Computed values

Within PBEsol, Bi substituting for Ge (next to 1 Ge, 4 Si and 5 W) in WGeSi in Cm (16.7% Bi) is found to have a N(E) within ~0.4 eV of EF of 0.273 states/eV per atom.
Within PBE, the (110) surface of RuCuAl2 in P4/mmm (10.7 Å film) (remark: doubtful) is found to have a DOS at EF of 0.358 states/eV per atom.
Within PBEsol, the (100) surface of KAg2SbTe4 in I-42m (11.0 Å film) is found to have a calculated band-gap energy of 0.46 eV.
Within BLYP, RhF3(11-20) in R-3c (12.2 Å thick layer) (remark: doubtful: it includes the strain energy of another functional's geometry) is found to have a surface formation energy of 1.07 J/m².
Sn on the Sc site (9-fold site) in ScSbSeTe2 in Cm (on 1 of 6 sublattice sites) was studied in PBE+D3(BJ) (remark: doubtful), where its total spin magnetic moment of the cell equals 0.463 Bohr magnetons and its highest spin moment of any atom equals 0.075 Bohr magnetons.
A neutral Sb-on-As antisite defect in Ga3PAsSb in P3m1 (cell size N_atoms = 24) was studied in LDA, where its avg. 1NN radial relaxation around the defect (+ outward, − inward) equals 0.115 Å and its maximum change in position of a host atom equals 0.193 Å.
Within PBE+D3, HgCdI4 in P-4m2 is found to have an elastic stiffness coefficient c13 of 10.26 GPa, an elastic stiffness coefficient c33 of 15.92 GPa and an elastic stiffness coefficient c44 of 6.87 GPa.
Within PBEsol, AlIn4P3As2 in Cm is found to have a lattice constant a of 21.53 Å, a lattice parameter b of 4.156 Å, a unit-cell parameter c of 5.865 Å, a mass per unit volume of 4.795 g/cm³, an average distance from each atom to its closest neighbor of 2.491 Å and an interaxial angle β in the conventional cell of 105.8 deg.